Computed values

* amorphous SiO2 surface with an OH density of 4.1 nm⁻², reaction [C4H12NSi]* + Mo(cht)(CO)3 → [C4H12NSi]Mo(cht)(CO)2* + CO (Mo(cht)(CO)3 = tricarbonyl(cycloheptatriene)molybdenum) at a full inhibitor layer of bis(dimethylamino)dimethylsilane (bound by SiMe2(NMe2)2 + H* → SiC4H12N* + C2H7N; 2.1 per nm²), 1.45 nm² surface unit cell, gas-phase pressure of 10 Pa: transition-state theory on r2SCAN+rVV10 (remark: not checked against measurements; from a constrained structure, not a true saddle; one patch of a glass that a learned potential made; the reference layer relaxed to a lower form; the slab has a lower form; with estimated vibrations) log10 of the net rate per site in s⁻¹ at 150 °C, ignoring competing reactions -10.3, log10 of the net rate per site in s⁻¹ at 250 °C, ignoring competing reactions -8.6, log10 of the net rate per site in s⁻¹ at 350 °C, ignoring competing reactions -7.4